{"compound": "diamond-cubic Ge", "system": "bismuth–vacancy pair (E center), at the measured lattice, charge 0, spin 1/2, about Cs symmetry, nucleus: Ge with 3 Ge at 2.44 to 2.45 Å and 1 Bi at 2.76 Å, 4.58 Å from the atom with the most spin, mean of 2 alike", "method": "PBEsol on HSE06 geometries", "remark": "probably depends on the cell's size; sensitive to the k-mesh; the isotropic part lacks core polarization", "⁷³Ge Fermi contact hyperfine interaction [MHz]": -4.76, "⁷³Ge anisotropic hf coupling A_aniso (A∥ = A_iso + 2A_aniso) [MHz]": -1.45}
{"compound": "argutite (GeO2)", "system": "substitutional technetium on the germanium site, charge +2, spin 1/2, about D2h symmetry, nucleus: Ge with 6 O at 1.85 to 1.99 Å, 3.5 Å from the atom with the most spin, mean of 4 alike", "method": "DD-PBE0 on HSE06 geometries", "remark": "the isotropic part lacks core polarization", "⁷³Ge Fermi contact hyperfine interaction [MHz]": -3.29, "⁷³Ge anisotropic hf coupling A_aniso (A∥ = A_iso + 2A_aniso) [MHz]": -0.34}
{"compound": "zinc-blende SiGe", "system": "pair made of substitutional tin on the germanium site and hydrogen at an interstitial site, an ordered alloy, charge 0, spin 1/2, about C3v symmetry, nucleus: Ge with 4 Si at 2.40 Å, 4.04 Å from the atom with the most spin, mean of 3 alike", "method": "r2SCAN on HSE06 geometries", "remark": "this charge is never the stable one; sensitive to the k-mesh; rough, as it's sensitive to the k-mesh; the isotropic part lacks core polarization", "⁷³Ge Fermi contact hyperfine interaction [MHz]": -4.02, "⁷³Ge anisotropic hf coupling A_aniso (A∥ = A_iso + 2A_aniso) [MHz]": -1.52}